DFT results

At the r2SCAN+rVV10 level, rhombohedral lanthanum oxide fluoride (0001) (thickness t = 20.1 Å) shows a calculated smallest direct gap of 4.472 eV.
According to PBEsol, 2H-carborundum (10$\bar{1}$0) (P6$_{3}$mc, hexagonal) (13.3-Å-thick slab passivated with hydrogen) has a calculated smallest direct gap of 2.844 eV. Experiment gives bulk SiC (3C, F-43m) a smallest direct gap of 6.0 eV (298 K).
At the PBE level, YScN$_{2}$ (110) (P4/mmm, tetragonal) (thickness t = 11.7 Å) (remark: doubtful: the gap is so narrow that the bands may be crossed or inverted) shows a calculated smallest direct gap of 0.025 eV.
According to PBE, ordered Ge$_{0.25}$Si$_{0.75}$ (R3m, rhombohedral) has a calculated smallest direct gap of 1.151 eV.
According to HSE06@PBE, gamma-lithium aluminium oxide has a calculated smallest direct gap of 6.428 eV.
At the PBEsol level, the (11-20) surface of AgTaO3 (R-3c) (11.0 Å film) shows a calculated smallest direct gap of 1.931 eV.
According to HSE06@PBE, wurtzite Si$_{0.5}$Ge$_{0.5}$ (11$\bar{2}$0) (3.9-Å-thick slab passivated with hydrogen) has a calculated smallest direct gap of 4.025 eV.
At the r2SCAN level, tetragonal thallium indium telluride (101) (thickness t = 10.9 Å) shows a calculated smallest direct gap of 1.402 eV.
At the PBEsol level, rock salt lithium fluoride (001) (thickness t = 16.0 Å) shows a calculated smallest direct gap of 7.062 eV. Experiment gives bulk LiF (Fm-3m) a band gap of 14.4 eV.
At the LDA level, a sheet of Re3S4Cl (P-1) (1 layer) shows a calculated smallest direct gap of 1.451 eV.
According to r2SCAN, the (010) surface of BeZn2S2Te (Imm2) (7.8 Å film) has a calculated smallest direct gap of 2.066 eV.
According to HSE06+D3(BJ)-ATM, ordered Sc$_{0.75}$In$_{0.25}$N (P4/mmm, tetragonal) has a calculated smallest direct gap of 1.389 eV.
At the HSE06 level, the (110) surface of rock-salt BaS (Fm-3m) (11.4 Å film) shows a calculated smallest direct gap of 2.550 eV. In the lab, bulk BaS (NaCl type, Fm-3m) shows a smallest direct gap of 3.94 eV (single crystal, 2 K, direct gap at X point).
At the PBEsol level, the (11-20) surface of GaBSb2 (R3m) (6.1 Å film) (remark: doubtful: the gap is so narrow that the bands may be crossed or inverted) shows a calculated smallest direct gap of 0.035 eV.
According to HSE06@PBE, 4H-zinc monoselenide (10$\bar{1}$0) (P6$_{3}$mc, hexagonal) (thickness t = 3.5 Å) has a calculated smallest direct gap of 3.168 eV. Experiment gives bulk ZnSe (cubic, F-43m) a band gap of 2.67 eV (300 K).
According to HSE06@PBE, an ultrathin sheet of tungsten(IV) sulfide (P6$_{3}$/mmc, hexagonal) (1-layer) has a calculated smallest direct gap of 2.465 eV. As measured, bulk WS2 (P63/mmc) has a smallest direct gap of 1.98 eV (300 K, A exciton transition energy, exciton binding not added).